DFT results

[DFT (PBEsol)] CrLiSSe (#8): magnetic moment = 0.00 μB/atom